Calculated properties

According to HSE06 + spin-orbit coupling, holes in In2GaAs3 in I-4m2 has a thermoelectric power at 900 K and a carrier density of 1e+18 cm⁻³ of 106 uV/K, a thermoelectric power at 900 K and a carrier density of 1e+19 cm⁻³ of 406 uV/K, a thermoelectric power at 900 K and a carrier density of 1e+20 cm⁻³ of 235 uV/K and a thermoelectric power at 900 K and a carrier density of 1e+21 cm⁻³ of 101 uV/K.
At the r2SCAN+rVV10 and r2SCAN level, ordered Cd$_{0.2}$Zn$_{0.8}$Te$_{0.8}$Se$_{0.2}$ in #44 shows a Raman shift of the strongest line of 58 cm-1, a strongest Raman peak area as % of total spectral area of 20, a scattering efficiency of the strongest Raman-active phonon of 95 ×10⁻⁹ per cm per sr, a Raman efficiency summed over all modes of 470 ×10⁻⁹ per cm per sr and an average high-frequency dielectric constant ε$_{∞}$ of 7.56.
According to r2SCAN + spin-orbit coupling, electrons in CaSiSr in #62 (remark: The undoped crystal's own electrons and holes change the coefficient by 10 μV/K or more up to 10¹⁹ per cm³ at 900 K, and the second set's often at heavier doping and lower temperature too. Those values hang on the gap, and on giving electrons and holes the same relaxation time. r2SCAN usually makes a gap too narrow. HSE06 gives these bands a gap of 0.86 eV) has a maximum power factor per unit relaxation time (PF/τ) for Seebeck magnitudes ≥ 100 μV/K at room temperature of 3.2 ×10¹⁰ W/(m K² s) and a maximum power factor per unit relaxation time (PF/τ) for Seebeck magnitudes ≥ 100 μV/K at 600 K of 11 ×10¹⁰ W/(m K² s).
At the r2SCAN + spin-orbit coupling level, LiScS2 in R-3m shows an undoped electrical conductivity over relaxation time at 900 K of 0.00015 ×10¹⁸ per Ω m s.